compound, system, method, remark, result
gaseous TaFCl4, -, PBE0-D3(BJ), -, Ta-F distance (centre to ligand) 1.870 Å; shortest Ta-Cl distance (centre to ligand) 2.263 Å; longest Ta-Cl distance (centre to ligand) 2.314 Å; intrinsic atomic orbital charge on the central Ta 1.49 e; Bader charge on the central Ta 2.73 e
an isolated pair of neutral N and Fe atoms, "lowest electronic state found, classical scattering by the repulsive part of the potential, by centre-of-mass energy", scalar-relativistic MP2, "not checked against measurements; far from CCSD(T), as second order isn't enough", momentum-transfer cross section (at 100 eV) 1.80 Å²; momentum-transfer cross section (at 300 eV) 1.10 Å²; momentum-transfer cross section (at 1000 eV) 0.543 Å²; momentum-transfer cross section (at 3000 eV) 0.227 Å²